Calculated properties

* silicon vacancy near the interface of SiO₂ with the two polar faces of 4H-SiC in model 4, 1.3 Å into the 4H-SiC from interface 2, the C face, (000-1), of 4H-SiC against SiO2, at a site bonded to 4 C: DFT-HSE06 (remark: one site in one model; the defect moves or rebonds away from this site; includes a wider rearrangement of the stack; not converged with the cell's size; this method missed its lab check) transition level above valence band of 4H-SiC (+2/+1) 1.20 eV, transition level below conduction band of 4H-SiC (+2/+1) 1.93 eV, transition level above valence band of amorphous SiO2 (+2/+1) 3.70 eV, transition level below conduction band of amorphous SiO2 (+2/+1) 3.78 eV, transition level above valence band of 4H-SiC (+1/-1) 2.48 eV, transition level below conduction band of 4H-SiC (+1/-1) 0.66 eV